DFT results

Calculations on La₂Ge₂Se in R3̄m (strained +2.25% in shear between [0001] and [112̄0]) with DFT (r2SCAN) yield a density of states within about 0.2 eV of the Fermi energy of 0.351 states/eV per atom, an E(ε) − E(0) of 1.820 meV atom⁻¹ and a shear component of the stress tensor of 0.996 GPa.

With DFT-PBEsol, we obtain for LaSi₃Ge₂ in Imm2 an E_form of -0.27 eV/atom.

Calculations on LaYGa₂Ge₂ in P3̄m1 with hybrid DFT (HSE06) yield a computed band gap Eg of 0.00 eV.

With DFT (r2SCAN), we obtain for Nb3W2Mo in P2/m (+2.25% uniaxial strain along [001], other dimensions held) a density of states within about 0.2 eV of the Fermi energy of 0.662 states/eV per atom, an E(ε) − E(0) of 8.687 meV atom⁻¹ and a σ (uniaxial, tension positive) of 6.962 GPa.

Calculations on TiNi₄Ga in Cmmm with DFT (LDA) yield a volume per atom of 11.9 Å³/atom.

Calculations on GeSc₂Te₄ in R3̄m (biaxial ε∥ = +1.5%, (0001) plane) with rVV10 (remark: without LO-TO splitting) yield a highest phonon wavenumber at q = 0 (without LO–TO splitting) of 223 cm^-1.

Calculations on Au₄Pb₄BiSb₃ in P4̄3m with hybrid DFT (HSE06) yield an E_form of -0.05 eV/atom.

With DFT-PBEsol, we obtain for Ru₃Cu₂Ag in P3m1 an isotropic aggregate VS of 2.819 km/s and a θD from the mean sound velocity of 395.8 K.